Ni₃₄PdPt₄AuSnGe₃₈B (space group Cm) | r2SCAN | total magnetic moment per atom 0.0 μB per atom
BaLu2O4 (space group Pnma) | r2SCAN | total magnetic moment per atom 0.0 μB per atom
Ca₃MoO₆ (space group P2₁/c) | r²SCAN+rVV10 | total magnetic moment per atom 0.0 μB per atom
HgZn3S4 (space group P63mc) | r²SCAN+rVV10 | total magnetic moment per atom 0.0 μB per atom
Ce₄NiSb₄ (space group P6₃/mmc) | r2SCAN (remark: the magnetic order is undecided) | total magnetic moment per atom 0.0 μB per atom
Ba₂Ta₇O₉S (space group P4/nmm) | r2SCAN | total magnetic moment per atom 0.0 μB per atom
RbInAsTe (space group Cmcm) | r²SCAN+rVV10 | total magnetic moment per atom 0.0 μB per atom
NaAc₅Se₈ (space group I4̄) | r²SCAN+rVV10 | total magnetic moment per atom 0.0 μB per atom